Calculated properties

HSE12s gives Sc₃AuGa₃Ge₂ in P-62m, no. 189 a density of electronic states g(E) within roughly 0.2 eV on either side of the Fermi level of 0.412 states/eV per atom.
rVV10 predicts that HfNbS₂Te₂ in P3m1, no. 156 has a mean atomic volume of 25.2 Å³ per atom.